First-principles data

gas-phase reaction cyclo[C(O)CH2CHCHCHCHCHCH] → cyclo[C(O)CH2CHCHCHCHCCH] + H | r2SCAN+rVV10//PBE0-D3(BJ) (remark: not checked against measurements; a species has a lower, rearranged form) | molar reaction enthalpy at 298 K 382.1 kJ/mol
exchange reaction MoO2F2(g) + SiH3N(CH3)2(g) → MoO2(N(CH3)2)F(g) + SiH3F(g) | PBE0-D3(BJ)//ωB97X-D3(BJ) (remark: not checked against measurements) | ΔH of reaction at 298 K -63.3 kJ/mol
the gas-phase reaction MoO2Br2 + Si(OH)(CH3)(OSiH3)2 → MoO2(OSi(CH3)(OSiH3)2)Br + HBr, second reactant: a molecular model of a silanol beside a methyl; surface modeled: a low-k organosilicate | ωB97M-V//ωB97X-D3(BJ) (remark: not checked against measurements) | ΔH of reaction at 298 K -6.1 kJ/mol | reaction free energy ΔG at 100 °C and 1 bar 15.0 kJ/mol | reaction free energy ΔG at 200 °C and 1 bar 20.9 kJ/mol | reaction free energy ΔG at 300 °C and 1 bar 26.7 kJ/mol | reaction free energy ΔG at 400 °C and 1 bar 32.5 kJ/mol
gas-phase reaction MeCpH → MeCp + H, MeCpH: 1-methylcyclopentadiene | rev-vdW-DF2//PBE0-D3(BJ) | molar reaction enthalpy at 298 K 332.2 kJ/mol
gas-phase reaction Rh(C2H4)2Cp → Rh(C2H4)2 + Cp | PBE0-D3(BJ) (remark: not checked against measurements) | molar reaction enthalpy at 298 K 330.2 kJ/mol | ΔS_reaction (T = 298 K, P = 1 bar) 197 J/(mol K)
the gas-phase reaction Ta(NtBu)(NEt2)3 → Ta(NtBu)(NHEt)(NEt2)2 + C2H4 | r2SCAN-D4//PBE0-D3(BJ) (remark: not checked against measurements) | enthalpy change of the reaction at 298 K 80.7 kJ/mol
gas-phase reaction SiO → O + Si | optB88-vdW//PBE0-D3(BJ) (remark: not checked against measurements) | molar reaction enthalpy at 298 K 815.9 kJ/mol
the gas-phase reaction AlCl2(NiPr2) → AlCl2(NHiPr) + propene | ωB97M-V//PBE0-D3(BJ) (remark: not checked against measurements) | enthalpy change of the reaction at 298 K 61.3 kJ/mol | reaction free energy at 298 K and 1 bar 4 kJ/mol | reaction free energy at 500 K and 1 bar -36 kJ/mol | reaction free energy at 700 K and 1 bar -75 kJ/mol
gas-phase reaction Ru(tmm)(CO)2 + Si(OH)(CH3)(OSiH3)2 → RuH(OSi(CH3)(OSiH3)2)(tmm)(CO)2, second reactant: a molecular model of a silanol beside a methyl; surface modeled: a low-k organosilicate; tmm: trimethylenemethane | r2SCAN-D4//ωB97X-D3(BJ) (remark: not checked against measurements; the pair has a much lower bound form, so the molecule may stay on the site instead; a species has a lower, rearranged form; a species is a high-lying triplet, not what would really form) | ΔH of reaction at 298 K 119.9 kJ/mol
the gas-phase reaction ZrEt(NMe2)3 → ZrH(NMe2)3 + C2H4 | ωB97M-V//PBE0-D3(BJ) (remark: not checked against measurements) | enthalpy change of the reaction at 298 K 111.8 kJ/mol | reaction free energy at 298 K and 1 bar 70 kJ/mol | reaction free energy at 500 K and 1 bar 39 kJ/mol | reaction free energy at 700 K and 1 bar 9 kJ/mol
the gas-phase reaction InMe2(OiPr) + HF → InMeF(OiPr) + CH4 | CCSD(T)//PBE0-D3(BJ) (remark: not checked against measurements) | enthalpy change of the reaction at 298 K -88.6 kJ/mol
gas-phase reaction HfCpCl3 → HfCl3 + Cp | r2SCAN+rVV10//PBE0-D3(BJ) (remark: not checked against measurements) | molar reaction enthalpy at 298 K 418.5 kJ/mol